First-principles data

Au₂NiAl (#99) / DFT-r2SCAN / net magnetization 0.00 μB per atom
ZrGa2Ge (I-4m2), (001) surface / DFT-r2SCAN / specific surface energy 1.14 J m-2
VCu (#129) / DFT-r2SCAN / bulk modulus B 171 GPa
Hf₇ZrO₁₆ (#1) / DFT-r2SCAN / net magnetization 0.00 μB per atom
FeO₂ (#136) / DFT-r2SCAN / mass density 4.94 g/cc / ΔE vs. competing phases -11 meV/atom / cohesive energy of the solid 4.87 eV atom⁻¹
MgRuS2 (P-3m1) / a fit to the RPA's screening (on r2SCAN's bands) / inverse screening length μ 1.36 Å⁻¹
Sc₇W₉C₁₆ (101̄4) (#166) / RPBE / energy of hydrogen adsorption with the revised Perdew–Burke–Ernzerhof (RPBE) functional -0.35 eV
Zr₃Co₄Si₄ (#71) / DFT-r2SCAN / shear modulus 95 GPa / Young's modulus E 240 GPa
Li₅V₁₂O₃₀ (#38) / DFT-r2SCAN (remark: the magnetic order is undecided) / net magnetization 0.06 μB per atom
Ge₃N₄ (#220) / DFT-HSE06 / enthalpy of formation -0.03 eV atom⁻¹ [experiment: Ge3N4 (phase not stated): formation enthalpy = -63 kJ/mol]
ScGa₃O₆ (#148) / DFT-HSE06 / theoretical Eg^dir 5.33 eV
Pb₂O₃ (#14) / HSE06 with spin-orbit coupling / HSE06 direct–fundamental gap difference including SOC 0.03 eV / HSE06 band gap reduction due to spin-orbit coupling 0.03 eV
ZrGeSi (Fdd2), (111) surface / DFT-r2SCAN / specific surface energy 1.31 J m-2
MgZn₃O₄ (#31) / r2SCAN's harmonic phonons, and in part a learned potential's expansion of a structure that it relaxed and DFT didn't / band-gap ZPR with r2SCAN phonons -305 meV / zero-point plus thermal band-gap renormalisation at 300 K (r²SCAN phonons) -377 meV / rate of band-gap change with temperature around 300 K, using r2SCAN lattice dynamics -0.454 meV/K
CsIr₄Ga₂Al₂ (#129) / r2SCAN+rVV10 / mean atomic volume 18.0 Å³ per atom
LiSc₁₂(NH)(NH₂)₅F₃₀ (#1) / DFT-r2SCAN / shear modulus 31 GPa / Young's modulus E 69 GPa
Rb5AgP2 (P63/mmc), start: r²SCAN / GW (G0W0@r2SCAN) / theoretical E_gap 1.05 eV
HgCd₇Te₈ (#216) / DFT-HSE06 / HSE06 hole complexity factor 1.9 / hole mass mh along the lowest-mass direction with the HSE06 hybrid functional 0.49 m0 / largest eigenvalue of the HSE06 hole effective mass tensor 0.49 m0 / minimum vertical separation between the two highest valence bands near the VBM (HSE06) 0.00 eV / assured HSE06 complexity factor for holes 1.9 / assured hole DOS mass mdh calculated with the HSE06 hybrid functional 0.76 m0
Y₂Pd (001) (#139) / DFT-r2SCAN / specific surface energy 0.91 J m-2
CsCuMoS₄ (#82) / DFT-r2SCAN / shear modulus 11 GPa / Young's modulus E 28 GPa
NiNb₃F₁₈ (#148) / r2SCAN+rVV10 (remark: the magnetic order is undecided) / highest magnetic moment on any atom 2.20 μB / net magnetization 0.12 T / E(lowest non-FM order) − E(FM) 0.0 meV per magnetic atom
Ag₂BiCu₄O₈ (#65) / DFT-r2SCAN / enthalpy of formation -0.62 eV atom⁻¹
ReOsGaSi₂ (#107) / DFT-r2SCAN / mean atomic volume 13.4 Å³ per atom
BaRu₄P₃ (#123) / DFT-r2SCAN / net magnetization 0.00 μB per atom